Calculated properties

[DFT-HSE06] In4AsP3 [P-43m], W_i defect, an ordered alloy: nearest-neighbour W–P distance, charge state +4 = 2.36 angstrom, nearest-neighbour W–P distance, charge state +3 = 2.40 angstrom, nearest-neighbour W–P distance, charge state +2 = 2.44 angstrom